Calculated properties

compound	case	functional	remark	isotropic HFCC of ²⁹Si [MHz]	b(²⁹Si) (A∥ = a + 2b) [MHz]
Si	Pt at a substitutional site complexed with N at a substitutional site, charge 0, spin 1/2, about C1 symmetry, nucleus: Si with 3 Si at 2.35 to 2.36 Å and 1 Pt at 2.37 Å, 2.37 Å from the atom with the most spin	PBEsol on HSE06 geometries	this charge is never the stable one; the isotropic part lacks core polarization	-83.4	-15.5